Computed values

According to WC, RhIn₂ (space group I4/mcm) has a cell volume per atom of 19.8 Å³ per atom.
According to SG4, Ba₂CN₂Cl₂ (space group C2/m) has a Debye temperature ΘD from the average sound velocity of 211.9 K.
At the r2SCAN level, La₂Pd₂SiAs (space group P6̄m2) (under 2 GPa) shows a cell volume per atom of 22.1 Å³ per atom.
According to LDA, ZrNi2Sn (space group Fm-3m) (on the lattice of NbNi2Sn) has a density of electronic states g(E) within roughly 0.2 eV on either side of the Fermi level of 0.548 states/eV per atom, a Fermi velocity averaged over the Fermi surface of 3.799 10⁵ m/s and a maximum local spin moment of 0.000 Bohr magnetons.
At the BLYP level, PtIn₂ (space group Fm3̄m) ((111)-plane biaxial strain: +2.4%, cell clamped out of plane) shows a calculated bandgap energy of 0.00 eV.
At the PBEsol level, Mo5RuAgAl (space group Pmm2) shows a wavenumber of the lowest-lying optical phonon at the Brillouin zone centre (negative if imaginary) of 115.8 cm^-1, an electron-phonon coupling strength λ of 0.715 and an electronic mean free path ℓ at room temperature of 2.865 nm.
According to optPBE-vdW, PbAg₂SiS₃Se (space group P1) has an effective mass of electrons of 0.54 m0.
According to PBEsol, RbY2TlTe4 (space group P-6m2) has a bulk modulus B0 of 33 GPa.
According to PBEsol, Cs2InBiIBr5 (space group P1) (remark: doubtful) has a mean high-frequency relative permittivity of 6.569 and a mean long-wavelength refractive index of 2.563.
At the mBJ level, SrPbZnO₂ICl (space group Cm) shows a direction-averaged hole mass mh (harmonic mean) of 1.162 m0.
At the PBEsol level, Cd₂Zn₄SOTe₄ (space group C2) shows a wavenumber of the lowest-lying optical phonon at the Brillouin zone centre (negative if imaginary) of 36.87 cm^-1.
According to HSE06, YHf₂B₆ (space group P6/mmm) (lattice fixed to that of ScHf₂B₆) has a calculated bandgap energy of 0.00 eV.